Calculated properties

Compound & Space group & Theory & Remark & net magnetization [μB per atom] \\
\hline
Ba1 Mg1 Ni1 & P2_1/m & r2SCAN+rVV10 & - & 0.00 \\
Ag5 Sn2 & C2/m & DFT (r2SCAN) & - & 0.00 \\
B4 Cr1 Y1 & Pbam & r2SCAN+rVV10 & - & 0.00 \\
Bi1 K1 Te2 & R-3m & DFT (r2SCAN) & - & 0.00 \\
Cd2B2O5 & P-1 & DFT (r2SCAN) & - & 0.00 \\
Ag2 Ge1 S3 & Cmc2_1 & DFT (r2SCAN) & - & 0.00 \\
P1 Sc1 Ti1 & P4/nmm & DFT (r2SCAN) & the magnetic order is undecided & 0.15 \\
Sr3WO6 (tristrontium tungstate) & P2_1/c & hybrid DFT (HSE06) & - & 0.00 \\
Cr1 Hf2 O6 & P-1 & r2SCAN+U & - & 0.22 \\
Mo16 Pd1 W15 & F-43m & DFT (r2SCAN) & - & 0.00 \\
Ca1 O3 Sr2 & Fddd & DFT (r2SCAN) & - & 0.00 \\
Be1 Cu2 Ge1 Te4 & I-4 & hybrid DFT (HSE06) & - & 0.00 \\